formula, symmetry, method, remark, result
Sc₁₆W₇O₄₆, "C2/m, no. 12", r2SCAN+U, the magnetic order is undecided, largest atomic moment 0.45 μB; magnetisation 0.03 T; lead of parallel spins over the best other order 0.0 meV per magnetic atom
BaTa₁₈Mo₁₆As₄, "P4/mmm, no. 123", r2SCAN+rVV10, -, bulk modulus 172 GPa
SrSnSe₂, "R3̄m, no. 166", r2SCAN+rVV10, -, formation energy -1.36 eV/atom
Mn₂Ni₃Al₅, "C2/m, no. 12", DFT-r2SCAN, -, density 5.60 g/cm³; energy above competing phases 80 meV/atom; cohesive energy 4.29 eV/atom; states at Fermi level 0.43 per eV per atom